First-principles data

HSE06 hybrid DFT run on Y₂MnAsO₈ (100) surface in I4̄m2, film 7.1 angstroms in thickness finished: electron affinity χ = 4.5 eV
r2SCAN+D3(BJ)-ATM run on NaScP₂S₆ in Fdd2, Hf dopant on a Sc site (HfSc), 1-in-4 replacement finished: calculated largest gap near EF = 2.471 eV, calculated E_gap (HOMO-LUMO) = 0.346 eV
HSE06 hybrid DFT run on Mg₄Au₃Ga in P4/mmm, Zn dopant on a Ga site (ZnGa), 1-in-4 replacement (remark: doubtful: it includes the strain energy of another functional's geometry) finished: substitutional energy = 0.0 eV
HSE06+D3 run on AlIn₅Ga₂Te₄Se₄ in Pm finished: volume = 31 Å³ per atom
r2SCAN meta-GGA run on In₃Ga₂As₂Sb₃ (112̄0) surface in R3m, film 4.4 angstroms in thickness finished: electron affinity χ = 3.7 eV
HSE06 hybrid DFT run on BaSrTe₂ (112̄0) surface in R3m, film 4.7 angstroms in thickness finished: valence band maximum below the vacuum level = 4.7 eV
HSE06 hybrid DFT run on Co₄Cu, (110) slab, ~12 Å slab cut parallel to {210} of the cubic parent structure, with Ru occupying the outermost Co sites finished: magnetic moment = 1.6 μ_B/atom
DFT (PBEsol) run on KNa₂Sb (110) surface in Fm3̄m, film 8.2 angstroms in thickness finished: valence band maximum below the vacuum level = 3.3 eV